Simulation summary

- gaseous HNEt2⁺, doublet, cation of: diethylamine: ωB97X-D3(BJ) spin population (Hirshfeld) of the NH moiety 0.70